{"formula": "Si(001)-(2×1) with SB steps lacking rebonded edge atoms and H passivation away from the reaction site", "case": "reaction SiHCl3(g) → SiCl3* + H* (dissociative adsorption) at two neighbouring atoms of a step's edge (bare Si and bare Si), A = 4.73 nm² per surface cell", "xc": "HSE06-D3(BJ)//r²SCAN+rVV10", "remark": "not checked against measurements", "adsorption energy before reaction, E(adsorbed) − E(separated) [eV]": -0.57, "energy of reaction, from isolated reactants to product [eV]": -2.46}
{"formula": "α-quartz SiO2(0001) with 9.7 geminal silanols per nm²", "case": "reaction O-H* + SiMe3(NMe2) → O-SiMe3* + HNMe2 (first ligand exchange), A = 1.44 nm² per surface cell", "xc": "RPBE//r²SCAN+rVV10", "remark": "not checked against measurements", "adsorption energy before reaction, E(adsorbed) − E(separated) [eV]": 0.06, "reaction energy ΔE, separated reactants → separated products [eV]": -0.40, "energy of reaction from isolated reactants to adsorbed products, before any product desorbs [eV]": -0.23, "product desorption energy [eV]": -0.18}
{"formula": "otherwise H-covered Si(001)-2×1", "case": "reaction SiH3Cl(g) → SiH2Cl* + H* (dissociative adsorption) at the two atoms of one dimer (bare Ge and bare Ge), 2.36 nm² cell", "xc": "r²SCAN+rVV10", "remark": "not checked against measurements", "adsorption energy before reaction, E(adsorbed) − E(separated) [eV]": -0.38, "energy of reaction, from isolated reactants to product [eV]": -1.88}